DFT results

ordered W0.6Mo0.4, (100) surface slab, parent-cubic {211} orientation, with a thickness of about 13 Å
functional: r²SCAN+rVV10
work function: 4.46 eV

cubic ordered NiGa0.5Al0.5 (Fm-3m), (1 1 0) surface plane, film 6.1 angstroms in thickness
functional: WC
work function: 4.68 eV

orthorhombic Cu2NiSn (Cmcm), (0 0 1) surface plane, film 6.5 angstroms in thickness
functional: GGA-PBE
work function: 4.50 eV

Hf2RuNi (Fm-3m), (110) surface, 9.1 Å film
functional: GGA-PBE
work function: 4.01 eV